At the RPBE+D4 level, Al at the coincidence interface of Cu(111) with two sheets of graphene (one solute atom per 0.66 nm², matched at 12:13 surface cells, rotated by 16.1°, graphene strained by -1.5% and -1.5%) (remark: the same calculation in r2SCAN missed its lab check; an idealized interface, with no sites tried inside the graphene) shows a strengthening/embrittling energy per solute atom in the Rice-Wang model (solute on the cleaved graphene face, embrittling when negative) of 3.80 eV. At the DFT (PBEsol) level, the Cl atom at the Mo/Ta coincidence interface with Mo(110) ∥ bcc Ta(110) (one solute atom per 0.63 nm², matched at 9:8 surface cells, rotated by 19.5°, Ta strained by 1.1% and 1.1%) (remark: the same calculation in r2SCAN missed its lab check; an idealized interface, with no sites tried inside the Ta; an atom of the conductor has entered the other material) shows a change in ideal work of separation per segregant atom, Rice-Wang thermodynamic model, segregant on the Mo fracture surface (negative if embrittling) of -5.23 eV. At the DFT (PBEsol) level, manganese at the coincidence-lattice interface between Cu(111) and the C-terminated (-1-1-1) face of cubic 3C-SiC (one solute atom per 0.72 nm², matched at 13:9 surface cells, rotated by 13.9°, SiC strained by -1.4% and -1.4%) (remark: the same calculation in r2SCAN missed its lab check; an idealized interface, with no sites tried inside the SiC) shows a change in ideal work of separation per segregant atom, Rice-Wang thermodynamic model, segregant on the Cu fracture surface (negative if embrittling) of 0.76 eV. At the r2SCAN meta-GGA level, Zr replacing Ni at the Σ9 (221) symmetric tilt boundary about [1-10] in CsCl-type NiAl (one solute atom per 0.74 nm²) (remark: not checked against measurements; a lower, rearranged form isn't counted; the cut leaves faces that lie above the crystal's plain ones) shows a free-surface minus interface segregation energy per solute atom (Rice-Wang, negative = embrittling), with the solute at its as-cleaved surface site of -1.30 eV, a work of separation with solute minus that without, per area (solute not moved to another surface site after cleavage) of -0.28 J m-2 and a free surface segregation energy E$_{seg}$ (bulk NiAl substitutional reference, solute not moved from its as-cleaved site, exothermic negative) of -2.94 eV. According to DFT (PBEsol), hydrogen at the coincidence interface joining Ru(0001) to β-Si$_{3}$N$_{4}$(0001) (one solute atom per 1.58 nm², matched at 25:3 surface cells, rotated by 30°, Si3N4 strained by 2.6% and 2.6%) (remark: the same calculation in r2SCAN missed its lab check; an idealized interface, with no sites tried inside the Si3N4) has a change in ideal work of separation per segregant atom, Rice-Wang thermodynamic model, segregant on the Ru fracture surface (negative if embrittling) of -0.27 eV. According to r2SCAN meta-GGA, Ta impurity at the Σ5 (210)[001] symmetric tilt grain boundary in face-centered cubic Rh (one solute atom per 0.81 nm²) (remark: only its sign was checked against measurements; the host has moments that may be an artifact) has a change in ideal work of separation per segregant atom, Rice-Wang thermodynamic model, segregant at its most favourable site on either fracture surface (negative if embrittling) of -0.21 eV and a work of separation with solute minus that without, per area (solute at the most stable site of either fracture surface) of -0.04 J m-2. At the RPBE level, fcc Al Σ3(112)[1-10] symmetrical tilt grain boundary with Mg solute (one solute atom per 0.78 nm²) (remark: only its sign in r2SCAN was checked against measurements) shows a change in ideal work of separation per segregant atom, Rice-Wang thermodynamic model, segregant at its most favourable site on either fracture surface (negative if embrittling) of -0.11 eV. According to r2SCAN meta-GGA, Tl impurity at the Σ9 (221)[1-10] symmetric tilt grain boundary in face-centered cubic Au (one solute atom per 0.77 nm²) (remark: only its sign was checked against measurements) has a change in ideal work of separation per segregant atom, Rice-Wang thermodynamic model, segregant at its most favourable site on either fracture surface (negative if embrittling) of -0.89 eV and a work of separation with solute minus that without, per area (solute at the most stable site of either fracture surface) of -0.19 J m-2. According to r2SCAN meta-GGA, Re at the Mo(110)/TaN(0001) coincidence interface with Ta-terminated WC-type TaN (one solute atom per 1.05 nm², matched at 15:14 surface cells, rotated by 0.4°, TaN strained by 1.4% and -0.7%) (remark: this method missed its lab check; an idealized interface, with no sites tried inside the TaN; the host has moments that may be an artifact) has a change in ideal work of separation per segregant atom, Rice-Wang thermodynamic model, segregant on the Mo fracture surface (negative if embrittling) of 0.27 eV and a change in work of separation per unit area (solute on the Mo fracture surface) of 0.04 J m-2. At the DFT (PBEsol) level, interstitial N at the (103)[010] symmetric tilt grain boundary in C11b MoSi$_{2}$ (one solute atom per 0.99 nm²) (remark: not checked against measurements) shows a change in ideal work of separation per segregant atom, Rice-Wang thermodynamic model, segregant at its most favourable site on either fracture surface (negative if embrittling) of -2.72 eV. At the r2SCAN meta-GGA level, Mn on the Ni site at the (011) twin boundary in MnP-type NiSi (one solute atom per 0.66 nm²) (remark: not checked against measurements) shows a change in ideal work of separation per segregant atom, Rice-Wang thermodynamic model, segregant at its most favourable site on either fracture surface (negative if embrittling) of 0.11 eV, a work of separation with solute minus that without, per area (solute at the most stable site of either fracture surface) of 0.03 J m-2 and an E$_{seg}$^FS (substitutional in bulk NiSi → lowest-energy site on either fracture surface, negative = bound) of 0.03 eV. According to r2SCAN+rVV10, S substituting for Si at the coincidence interface of tetragonal MoSi2(110) with two sheets of graphene (one solute atom per 0.71 nm², matched at 4:13 surface cells, rotated by 13.9°, graphene strained by 2.1% and 1.8%) (remark: the same calculation in r2SCAN missed its lab check; an idealized interface, with no sites tried inside the graphene) has a solute-induced change in the work of separation per solute atom in the Rice-Wang model, solute on the MoSi$_{2}$ side after fracture (negative = embrittling) of -0.69 eV and a ΔW$_{sep}$ (solute on the MoSi$_{2}$ fracture surface) of -0.16 J m-2. At the r2SCAN meta-GGA level, interstitial F at the coincidence interface of Al-terminated θ-CuAl2(001) with TiN(001) (one solute atom per 0.72 nm², matched at 1:4 surface cells, rotated by 0°, TiN strained by 0.3% and 0.3%) (remark: this method missed its lab check; an idealized interface, with no sites tried inside the TiN) shows a solute-induced change in the work of separation per solute atom in the Rice-Wang model, solute on the CuAl$_{2}$ side after fracture (negative = embrittling) of -0.50 eV and a ΔW$_{sep}$ (solute on the CuAl$_{2}$ fracture surface) of -0.11 J m-2. At the DFT (PBEsol) level, P segregated at the Σ7 (21-30)[0001] symmetric tilt grain boundary in hcp Ru (one solute atom per 0.61 nm²) (remark: only its sign in r2SCAN was checked against measurements; the host has moments that may be an artifact) shows a change in ideal work of separation per segregant atom, Rice-Wang thermodynamic model, segregant at its most favourable site on either fracture surface (negative if embrittling) of -1.02 eV. According to DFT (PBEsol), interfacial S in the Ir(111)/SiO$_{2}$(0001) coincidence interface (crystalline SiO$_{2}$, α-quartz structure, O-terminated) (one solute atom per 0.83 nm², matched at 13:4 surface cells, rotated by 13.9°, SiO2 strained by -0.4% and -0.4%) (remark: the same calculation in r2SCAN missed its lab check; an idealized interface, with no sites tried inside the SiO2; the partner has distorted; the fracture surfaces are metastable; the bare oxygen-rich face may have a lower form) has a change in ideal work of separation per segregant atom, Rice-Wang thermodynamic model, segregant on the Ir fracture surface (negative if embrittling) of -2.07 eV. According to RPBE, Cl at the coincidence interface of Ir(111) with TiN(001) (one solute atom per 1.02 nm², matched at 16:11 surface cells, rotated by 4.3°, TiN strained by 3.6% and 0.3%) (remark: the same calculation in r2SCAN missed its lab check; an idealized interface, with no sites tried inside the TiN) has a solute-induced change in the work of separation per solute atom in the Rice-Wang model, solute on the TiN side after fracture (negative = embrittling) of -4.51 eV.